Relaxed structures from a DFT study of MoI4 adsorbed on Mo(110) precovered with 10.7 NH per nm²

They can include metastable forms and reference structures, such as a clean host or a free molecule. Learned potentials proposed many of the starting structures, and made any amorphous part.

A slab (H12I4Mo65N12), relaxed in rev-vdW-DF2 with the first 32 atoms held:
93
Lattice="10.9074 0 0 -3.6358 10.2836 0 0 0 27.5" pbc="T T F"
Mo 0 0 6
Mo 2.727 0 6
Mo 5.454 0 6
Mo 8.181 0 6
Mo -0.909 2.571 6
Mo 1.818 2.571 6
Mo 4.545 2.571 6
Mo 7.272 2.571 6
Mo -1.818 5.142 6
Mo 0.909 5.142 6
Mo 3.636 5.142 6
Mo 6.363 5.142 6
Mo -2.727 7.713 6
Mo 0 7.713 6
Mo 2.727 7.713 6
Mo 5.454 7.713 6
Mo 0.909 1.285 8.226
Mo 3.636 1.285 8.226
Mo 6.363 1.285 8.226
Mo 9.089 1.285 8.226
Mo 0 3.856 8.226
Mo 2.727 3.856 8.226
Mo 5.454 3.856 8.226
Mo 8.181 3.856 8.226
Mo -0.909 6.427 8.226
Mo 1.818 6.427 8.226
Mo 4.545 6.427 8.226
Mo 7.272 6.427 8.226
Mo -1.818 8.998 8.226
Mo 0.909 8.998 8.226
Mo 3.636 8.998 8.226
Mo 6.363 8.998 8.226
Mo 2.707 0.068 10.425
Mo 1.779 2.628 10.423
Mo -1.835 5.192 10.42
Mo 0.889 5.204 10.422
Mo 2.718 7.718 10.442
Mo -0.015 7.779 10.443
Mo 10.848 0.004 10.465
Mo 7.302 2.528 10.484
Mo 4.543 2.57 10.504
Mo 9.951 2.613 10.462
Mo 6.393 5.113 10.475
Mo 3.639 5.151 10.453
Mo 5.445 7.669 10.46
Mo 8.15 7.736 10.485
Mo 1.815 10.265 10.467
Mo 4.55 10.258 10.507
Mo 0.824 1.622 12.621
Mo -0.151 4.259 12.622
Mo -1.922 9.265 12.599
Mo 3.523 1.389 12.748
Mo 5.393 3.727 12.686
Mo 2.593 3.953 12.706
Mo 7.394 6.133 12.719
Mo 1.749 6.537 12.701
Mo -0.973 6.825 12.697
Mo 6.288 1.171 12.756
Mo 8.191 3.445 12.789
Mo 4.526 6.269 12.781
Mo 6.346 8.678 12.787
Mo 3.571 8.854 12.754
Mo 0.82 9.144 12.817
Mo 9.092 0.885 12.901
N -0.745 2.556 13.682
N 9.075 5.132 13.696
N -3.439 10.192 13.769
N 1.302 4.913 13.939
N 5.01 2.163 13.967
N 2.194 2.379 13.959
N 4.076 4.62 13.952
N 3.195 7.231 13.987
N 0.48 7.44 13.97
N 4.983 9.526 14.044
N 2.336 9.84 14.018
N 7.699 1.88 14.065
H -0.783 2.6 14.713
H -1.779 5.158 14.733
H 0.041 0.211 14.761
Mo -2.77 8.303 14.822
H 4.939 2.239 14.988
H 2.131 2.45 14.981
H 3.999 4.579 14.976
H 1.252 4.961 14.964
H 3.109 7.267 15.009
H 0.449 7.361 14.997
H 2.384 9.863 15.043
H 7.585 1.868 15.086
H 4.975 9.54 15.076
I 6.159 6.464 15.211
I -0.55 9.983 15.243
I -1.48 6.629 16.755
I 6.96 9.772 17.052

A slab (H12I4Mo65N12), relaxed in rev-vdW-DF2 with the first 32 atoms held:
93
Lattice="10.9074 0 0 -3.6358 10.2836 0 0 0 27.5" pbc="T T F"
Mo 0 0 6
Mo 2.727 0 6
Mo 5.454 0 6
Mo 8.181 0 6
Mo -0.909 2.571 6
Mo 1.818 2.571 6
Mo 4.545 2.571 6
Mo 7.272 2.571 6
Mo -1.818 5.142 6
Mo 0.909 5.142 6
Mo 3.636 5.142 6
Mo 6.363 5.142 6
Mo -2.727 7.713 6
Mo 0 7.713 6
Mo 2.727 7.713 6
Mo 5.454 7.713 6
Mo 0.909 1.285 8.226
Mo 3.636 1.285 8.226
Mo 6.363 1.285 8.226
Mo 9.089 1.285 8.226
Mo 0 3.856 8.226
Mo 2.727 3.856 8.226
Mo 5.454 3.856 8.226
Mo 8.181 3.856 8.226
Mo -0.909 6.427 8.226
Mo 1.818 6.427 8.226
Mo 4.545 6.427 8.226
Mo 7.272 6.427 8.226
Mo -1.818 8.998 8.226
Mo 0.909 8.998 8.226
Mo 3.636 8.998 8.226
Mo 6.363 8.998 8.226
Mo 2.732 0.029 10.424
Mo 10.863 0.014 10.45
Mo 7.25 2.545 10.419
Mo 6.357 5.161 10.443
Mo 9.052 5.179 10.441
Mo 1.765 2.595 10.459
Mo 4.52 2.569 10.482
Mo 9.948 2.597 10.472
Mo 0.864 5.176 10.479
Mo 3.628 5.162 10.47
Mo -2.726 7.728 10.477
Mo 0.012 7.735 10.462
Mo 2.724 7.729 10.474
Mo 5.465 7.704 10.469
Mo 1.821 10.261 10.476
Mo 4.536 10.278 10.456
Mo 7.921 3.748 12.634
Mo -1.826 9.13 12.578
Mo 6.31 1.253 12.745
Mo 0.865 1.42 12.705
Mo 3.569 1.353 12.74
Mo 5.333 3.772 12.651
Mo 2.563 3.906 12.713
Mo -0.24 4.018 12.704
Mo 7.379 6.356 12.741
Mo 1.8 6.51 12.724
Mo -0.904 6.717 12.748
Mo 6.436 9.047 12.694
Mo 9.027 1.3 12.752
Mo 4.574 6.347 12.76
Mo 3.697 8.975 12.764
Mo 0.882 9.127 12.856
N 9.067 5.091 13.743
N -0.477 2.33 13.937
N 4.057 4.69 13.922
N 1.26 4.845 13.921
N 5.003 2.212 13.954
N 7.701 2.223 13.997
N 2.249 2.308 13.954
N 3.267 7.323 13.963
N 0.548 7.405 13.999
N 2.419 9.922 14.013
N 5.115 9.876 13.969
N -3.132 9.957 14.007
H 0.253 0.28 14.813
H 9.057 5.096 14.779
H 3.976 4.683 14.945
H 1.194 4.894 14.947
Mo -2.622 8.194 14.893
H 7.668 2.231 15.023
H 4.923 2.305 14.972
H -0.515 2.388 14.964
H 2.17 2.358 14.975
H 0.513 7.321 15.026
H 3.172 7.363 14.984
H 5.168 9.898 15
H 2.462 9.966 15.037
I 6.201 6.477 15.278
I -0.376 9.924 15.368
I -1.336 6.556 16.839
I 7.094 9.693 17.123

A slab (H12I4Mo65N12), relaxed in rev-vdW-DF2 with the first 32 atoms held:
93
Lattice="10.9074 0 0 -3.6358 10.2836 0 0 0 27.5" pbc="T T F"
Mo 0 0 6
Mo 2.727 0 6
Mo 5.454 0 6
Mo 8.181 0 6
Mo -0.909 2.571 6
Mo 1.818 2.571 6
Mo 4.545 2.571 6
Mo 7.272 2.571 6
Mo -1.818 5.142 6
Mo 0.909 5.142 6
Mo 3.636 5.142 6
Mo 6.363 5.142 6
Mo -2.727 7.713 6
Mo 0 7.713 6
Mo 2.727 7.713 6
Mo 5.454 7.713 6
Mo 0.909 1.285 8.226
Mo 3.636 1.285 8.226
Mo 6.363 1.285 8.226
Mo 9.089 1.285 8.226
Mo 0 3.856 8.226
Mo 2.727 3.856 8.226
Mo 5.454 3.856 8.226
Mo 8.181 3.856 8.226
Mo -0.909 6.427 8.226
Mo 1.818 6.427 8.226
Mo 4.545 6.427 8.226
Mo 7.272 6.427 8.226
Mo -1.818 8.998 8.226
Mo 0.909 8.998 8.226
Mo 3.636 8.998 8.226
Mo 6.363 8.998 8.226
Mo 10.885 0.001 10.404
Mo 2.711 0.064 10.427
Mo 1.787 2.628 10.427
Mo 0.889 5.209 10.401
Mo 5.468 7.646 10.443
Mo -0.031 7.79 10.443
Mo 4.545 10.258 10.441
Mo 7.298 2.548 10.528
Mo 4.545 2.559 10.474
Mo 9.959 2.587 10.476
Mo 3.647 5.136 10.46
Mo 6.409 5.118 10.527
Mo 9.044 5.202 10.474
Mo 2.713 7.728 10.458
Mo 8.135 7.771 10.497
Mo 1.812 10.278 10.45
Mo 0.859 1.61 12.632
Mo -0.101 4.248 12.595
Mo -1.965 9.327 12.619
Mo 9.184 0.879 12.732
Mo 3.588 1.422 12.737
Mo 2.628 3.967 12.724
Mo 1.68 6.518 12.675
Mo -1.041 6.855 12.706
Mo 3.575 8.826 12.652
Mo 6.358 1.129 12.765
Mo 5.41 3.745 12.77
Mo 4.468 6.29 12.765
Mo 6.282 8.626 12.754
Mo 0.804 9.145 12.803
Mo 8.283 3.381 12.938
Mo 7.348 5.996 12.944
N -0.713 2.565 13.686
N -1.657 5.128 13.718
N 7.296 10.199 13.786
N 1.309 4.915 13.947
N 3.112 7.255 13.919
N 5.057 2.105 13.995
N 2.23 2.372 13.959
N 4.074 4.654 13.999
N 0.441 7.435 13.958
N 2.39 9.786 13.983
N 7.825 1.68 14.071
N 6.857 4.304 14.077
H -0.706 2.527 14.717
H -0.066 0.191 14.793
H -1.602 5.144 14.754
Mo -2.751 8.293 14.795
H 2.974 7.341 14.933
H 5.019 2.155 15.02
H 2.178 2.436 14.983
H 4.015 4.667 15.024
H 1.253 4.961 14.972
H 0.42 7.352 14.984
H 2.446 9.761 15.008
H 7.781 1.635 15.097
H 6.809 4.293 15.104
I 5.783 7.158 15.193
I -0.533 9.955 15.203
I -1.67 6.548 16.739
I 7.249 9.933 17.119

A slab (H12I4Mo65N12), relaxed in rev-vdW-DF2 with the first 32 atoms held:
93
Lattice="10.9074 0 0 -3.6358 10.2836 0 0 0 27.5" pbc="T T F"
Mo 0 0 6
Mo 2.727 0 6
Mo 5.454 0 6
Mo 8.181 0 6
Mo -0.909 2.571 6
Mo 1.818 2.571 6
Mo 4.545 2.571 6
Mo 7.272 2.571 6
Mo -1.818 5.142 6
Mo 0.909 5.142 6
Mo 3.636 5.142 6
Mo 6.363 5.142 6
Mo -2.727 7.713 6
Mo 0 7.713 6
Mo 2.727 7.713 6
Mo 5.454 7.713 6
Mo 0.909 1.285 8.226
Mo 3.636 1.285 8.226
Mo 6.363 1.285 8.226
Mo 9.089 1.285 8.226
Mo 0 3.856 8.226
Mo 2.727 3.856 8.226
Mo 5.454 3.856 8.226
Mo 8.181 3.856 8.226
Mo -0.909 6.427 8.226
Mo 1.818 6.427 8.226
Mo 4.545 6.427 8.226
Mo 7.272 6.427 8.226
Mo -1.818 8.998 8.226
Mo 0.909 8.998 8.226
Mo 3.636 8.998 8.226
Mo 6.363 8.998 8.226
Mo 0.006 0.003 10.445
Mo 2.722 0.003 10.449
Mo 8.176 0.004 10.43
Mo 7.186 2.547 10.43
Mo 1.756 2.574 10.443
Mo 4.47 2.559 10.424
Mo 9.929 2.568 10.442
Mo 3.596 5.154 10.431
Mo 5.506 7.705 10.441
Mo 0.881 5.185 10.472
Mo 6.312 5.162 10.464
Mo 9.047 5.186 10.473
Mo 0.055 7.721 10.541
Mo 2.79 7.721 10.462
Mo 1.791 10.282 10.464
Mo -2.692 7.702 10.553
Mo 3.76 9.063 12.548
Mo -0.359 3.847 12.636
Mo 5.04 3.833 12.634
Mo 7.783 3.833 12.613
Mo 3.543 1.323 12.735
Mo 6.304 1.345 12.741
Mo 8.996 1.384 12.718
Mo 2.341 3.831 12.67
Mo 1.032 9.04 12.728
Mo 6.385 9.162 12.704
Mo 0.789 1.35 12.757
Mo 2.308 6.456 12.769
Mo 4.994 6.506 12.761
Mo -1.736 9.121 12.766
Mo -0.472 6.495 12.919
Mo 7.756 6.541 12.965
N 6.42 5.018 13.701
N 9.11 5.001 13.674
N 3.709 5.117 13.718
N 0.969 5.171 13.813
N -0.293 9.991 13.948
N 4.941 2.242 13.97
N -0.558 2.288 13.981
N 2.202 2.26 13.99
N 7.665 2.26 13.985
N 6.247 7.608 14.011
N -3.111 10.009 13.997
N -1.743 7.59 14.156
H 6.374 5.013 14.732
H 9.111 4.961 14.715
H 0.994 4.881 14.824
H 3.708 5.099 14.757
H 2.183 2.272 15.017
H 4.9 2.294 14.995
H -0.621 2.38 15.002
H 7.643 2.365 15.006
H 6.221 7.722 15.033
H -3.127 9.998 15.024
H -0.349 10 14.98
I 2.632 9.278 15.052
Mo 0.711 7.077 15.201
H -1.91 7.705 15.167
I -0.817 5.276 16.802
I 2.816 6.079 16.8
I -0.177 8.893 17.159

A slab (H12I4Mo65N12), relaxed in rev-vdW-DF2 with the first 32 atoms held:
93
Lattice="10.9074 0 0 -3.6358 10.2836 0 0 0 27.5" pbc="T T F"
Mo 0 0 6
Mo 2.727 0 6
Mo 5.454 0 6
Mo 8.181 0 6
Mo -0.909 2.571 6
Mo 1.818 2.571 6
Mo 4.545 2.571 6
Mo 7.272 2.571 6
Mo -1.818 5.142 6
Mo 0.909 5.142 6
Mo 3.636 5.142 6
Mo 6.363 5.142 6
Mo -2.727 7.713 6
Mo 0 7.713 6
Mo 2.727 7.713 6
Mo 5.454 7.713 6
Mo 0.909 1.285 8.226
Mo 3.636 1.285 8.226
Mo 6.363 1.285 8.226
Mo 9.089 1.285 8.226
Mo 0 3.856 8.226
Mo 2.727 3.856 8.226
Mo 5.454 3.856 8.226
Mo 8.181 3.856 8.226
Mo -0.909 6.427 8.226
Mo 1.818 6.427 8.226
Mo 4.545 6.427 8.226
Mo 7.272 6.427 8.226
Mo -1.818 8.998 8.226
Mo 0.909 8.998 8.226
Mo 3.636 8.998 8.226
Mo 6.363 8.998 8.226
Mo 7.191 2.549 10.429
Mo 4.464 2.583 10.43
Mo 9.922 2.566 10.439
Mo 9.059 5.177 10.437
Mo 2.769 7.714 10.448
Mo 5.491 7.732 10.443
Mo 4.543 10.268 10.45
Mo 2.719 0.005 10.466
Mo 1.744 2.571 10.454
Mo 0.883 5.18 10.48
Mo 3.61 5.172 10.458
Mo 6.329 5.182 10.455
Mo -2.659 7.725 10.469
Mo 0.063 7.721 10.525
Mo -3.627 10.27 10.495
Mo 1.803 10.275 10.466
Mo -0.443 3.808 12.648
Mo 7.696 3.833 12.629
Mo 3.536 1.321 12.744
Mo 6.251 1.394 12.681
Mo 2.282 3.831 12.693
Mo 4.974 3.855 12.68
Mo 4.891 6.507 12.69
Mo 7.607 6.493 12.676
Mo 1.076 9.056 12.713
Mo 3.811 9.065 12.706
Mo 6.521 9.071 12.72
Mo 0.783 1.333 12.777
Mo 8.966 1.346 12.752
Mo -0.577 6.472 12.843
Mo 2.176 6.474 12.763
Mo -1.652 9.039 12.832
N 9.006 5.06 13.626
N 3.612 5.169 13.724
N 6.315 5.164 13.705
N 0.867 5.157 13.793
N -0.565 2.272 14.009
N 2.187 2.252 14.005
N 4.922 2.253 13.976
N 7.609 2.264 13.973
N -3.024 9.941 14.022
N -0.216 10.024 13.967
N 5.184 9.967 13.976
N -1.314 7.664 14.408
H 8.96 5.034 14.668
H 6.337 5.155 14.738
H 0.936 4.878 14.811
H 3.621 5.182 14.767
H -0.612 2.347 15.033
H 2.186 2.276 15.033
H 4.917 2.261 15.003
H 7.549 2.327 14.997
H -2.113 7.472 15.037
H -3.073 9.993 15.048
H -0.281 9.98 15
H 5.2 10.011 15.001
I 2.537 8.788 15.13
Mo 0.474 6.974 15.217
I -1.113 5.22 16.8
I 2.528 5.721 16.953
I -0.247 8.845 17.244

A slab (H12I4Mo65N12, net moment 2.7 μB), relaxed in rev-vdW-DF2 with the first 32 atoms held:
93
Lattice="10.9074 0 0 -3.6358 10.2836 0 0 0 27.5" pbc="T T F"
Mo 0 0 6
Mo 2.727 0 6
Mo 5.454 0 6
Mo 8.181 0 6
Mo -0.909 2.571 6
Mo 1.818 2.571 6
Mo 4.545 2.571 6
Mo 7.272 2.571 6
Mo -1.818 5.142 6
Mo 0.909 5.142 6
Mo 3.636 5.142 6
Mo 6.363 5.142 6
Mo -2.727 7.713 6
Mo 0 7.713 6
Mo 2.727 7.713 6
Mo 5.454 7.713 6
Mo 0.909 1.285 8.226
Mo 3.636 1.285 8.226
Mo 6.363 1.285 8.226
Mo 9.089 1.285 8.226
Mo 0 3.856 8.226
Mo 2.727 3.856 8.226
Mo 5.454 3.856 8.226
Mo 8.181 3.856 8.226
Mo -0.909 6.427 8.226
Mo 1.818 6.427 8.226
Mo 4.545 6.427 8.226
Mo 7.272 6.427 8.226
Mo -1.818 8.998 8.226
Mo 0.909 8.998 8.226
Mo 3.636 8.998 8.226
Mo 6.363 8.998 8.226
Mo 1.827 2.528 10.443
Mo 0.918 5.098 10.442
Mo 0.009 7.669 10.441
Mo -0.899 10.241 10.442
Mo 0.002 0.017 10.486
Mo 5.414 0.019 10.461
Mo 8.152 0.077 10.456
Mo -0.907 2.587 10.49
Mo 4.505 2.588 10.462
Mo 7.244 2.646 10.457
Mo -1.815 5.156 10.487
Mo 3.595 5.16 10.459
Mo 6.335 5.216 10.454
Mo -2.724 7.729 10.484
Mo 2.686 7.732 10.458
Mo 5.425 7.788 10.453
Mo 3.673 0.914 12.707
Mo 0.921 1.078 12.727
Mo 6.228 1.704 12.691
Mo 2.762 3.483 12.705
Mo 0.011 3.648 12.728
Mo 5.318 4.274 12.681
Mo 1.852 6.054 12.702
Mo -0.898 6.219 12.723
Mo 4.407 6.844 12.68
Mo 0.945 8.627 12.703
Mo -1.806 8.791 12.723
Mo 3.501 9.416 12.682
Mo 8.995 1.373 12.767
Mo 8.086 3.941 12.765
Mo 7.177 6.513 12.751
Mo 6.269 9.085 12.751
N 5.415 0.014 13.724
N 4.505 2.59 13.724
N 3.592 5.159 13.71
N 2.684 7.726 13.709
N -0.345 2.064 13.99
N 7.674 2.325 14.022
N -1.256 4.639 13.988
N 6.768 4.902 14.005
N -2.166 7.208 13.978
N 5.859 7.467 13.997
N -3.075 9.777 13.979
N 4.954 10.035 14.007
H 3.638 5.142 14.744
H 2.722 7.723 14.743
H 4.53 2.595 14.755
H 1.817 10.268 14.755
H -0.428 2.071 15.013
H 7.646 2.347 15.049
H -1.346 4.663 15.01
H 6.697 4.93 15.031
H -2.284 7.227 14.999
H 5.848 7.503 15.024
H -3.184 9.766 15.001
H 4.907 10.021 15.035
I 4.759 4.549 17.24
I 3.316 8.796 17.251
I 7.291 8.131 17.478
Mo 5.015 6.999 18.243
I 4.817 6.393 20.768

A slab (H12Mo64N12), relaxed in rev-vdW-DF2 with the first 32 atoms held:
88
Lattice="10.9074 0 0 -3.6358 10.2836 0 0 0 27.5" pbc="T T F"
Mo 0 0 6
Mo 2.727 0 6
Mo 5.454 0 6
Mo 8.181 0 6
Mo -0.909 2.571 6
Mo 1.818 2.571 6
Mo 4.545 2.571 6
Mo 7.272 2.571 6
Mo -1.818 5.142 6
Mo 0.909 5.142 6
Mo 3.636 5.142 6
Mo 6.363 5.142 6
Mo -2.727 7.713 6
Mo 0 7.713 6
Mo 2.727 7.713 6
Mo 5.454 7.713 6
Mo 0.909 1.285 8.226
Mo 3.636 1.285 8.226
Mo 6.363 1.285 8.226
Mo 9.089 1.285 8.226
Mo 0 3.856 8.226
Mo 2.727 3.856 8.226
Mo 5.454 3.856 8.226
Mo 8.181 3.856 8.226
Mo -0.909 6.427 8.226
Mo 1.818 6.427 8.226
Mo 4.545 6.427 8.226
Mo 7.272 6.427 8.226
Mo -1.818 8.998 8.226
Mo 0.909 8.998 8.226
Mo 3.636 8.998 8.226
Mo 6.363 8.998 8.226
Mo 5.47 0.016 10.418
Mo 7.258 2.56 10.424
Mo 9.067 5.128 10.396
Mo 0.009 7.737 10.384
Mo 5.432 7.731 10.448
Mo 2.701 0.014 10.454
Mo 1.765 2.599 10.496
Mo 4.517 2.597 10.477
Mo 9.978 2.575 10.493
Mo 0.871 5.166 10.493
Mo 3.591 5.187 10.516
Mo 6.347 5.169 10.45
Mo 2.707 7.736 10.475
Mo 8.171 7.712 10.462
Mo 4.553 10.279 10.478
Mo 7.252 10.275 10.494
Mo -1.083 6.432 12.579
Mo 7.177 6.386 12.643
Mo -1.657 8.984 12.632
Mo 0.952 9.25 12.643
Mo 6.353 1.31 12.747
Mo 3.627 1.404 12.688
Mo 5.34 3.825 12.689
Mo 7.965 3.833 12.671
Mo 4.492 6.368 12.71
Mo 6.499 8.987 12.718
Mo 0.921 1.326 12.786
Mo 9.058 1.313 12.776
Mo -0.222 3.917 12.805
Mo 2.544 3.936 12.78
Mo 1.605 6.589 12.75
Mo 3.709 8.996 12.789
N -0.022 7.777 13.81
N 9.009 5.116 13.934
N -0.434 2.24 14.025
N 2.33 2.23 14.011
N 5.013 2.232 13.955
N 7.726 2.264 14.003
N 4.081 4.771 13.961
N 1.229 4.904 13.986
N 3.195 7.334 13.956
N -2.935 9.842 13.957
N 5.181 9.867 13.994
N 2.34 9.956 14.002
H -0.051 7.759 14.838
H 2.33 2.264 15.037
H 4.912 2.32 14.971
H 7.673 2.303 15.027
H 4.013 4.801 14.984
H 1.205 4.926 15.014
H 8.994 5.137 14.961
H 3.151 7.34 14.982
H -3.004 9.889 14.98
H 5.172 9.938 15.018
H 2.293 10.019 15.025
H -0.495 2.246 15.051
